Calculated properties

## In3P2As [C222]
PET-OMAD-S (machine-learned potential) results
frequency of the lowest Γ-point optical mode (negative values denote imaginary frequencies): 55.14 1/cm
κ_l,avg (300 K): 30.27 W/m·K
average lattice thermal conductivity of the isotopically pure crystal at room temperature: 30.37 W/m·K

## CdHgSe5Zn3 [R3m]
r2SCAN results
remark: doubtful: the k-mesh, or the interpolation on it, may be too coarse
lattice thermal conductivity in the c direction at room temperature: 0.616 W/m·K

## Al6IrLa [P4/mmm]
PBEsol results
density of states N(E) averaged over approximately E_F ± 0.2 eV: 0.356 states/eV per atom
Hill shear modulus: 54.23 GPa
aggregate Young's modulus Y (VRH): 137.1 GPa
elastic stiffness constant C11: 176.6 GPa
elastic stiffness constant C12: 50.95 GPa
elastic stiffness constant C13: 63.94 GPa

## Pt5Zn [Cmmm]
HSE06 results
volume: 14.9 Å3/atom